First-principles data

formula, symmetry, system, functional, theoretical bandgap energy [eV]
TiSSe, -, "sheet, on the lattice of ZrSSe", PW91, 0.22
cementite-type nickel carbide, -, +3.6% uniaxial strain along [001], r²SCAN, 0.00
ordered Sn₀.₅Si₀.₅O₂, C2, -, WC, 2.87
LaSH, P4/nmm, -, PBE+D3, 0.00